With HISS, we obtain for O vacancy with added S near the amorphous HfO₂/amorphous SiO₂ interface (in the amorphous HfO₂, 1.2 Å away from interface 1) (remark: one site in one model; shallow levels aren't counted; the passivant doesn't stay bonded at the defect; the defect moves or rebonds away from this site; includes a wider rearrangement of the stack; a more oxidized form may be more stable) an energetically favored charge state with the Fermi level at the top of the valence band of amorphous HfO₂ of 6 e and a q at EF = E_CBM of amorphous HfO₂ of 0.00 e.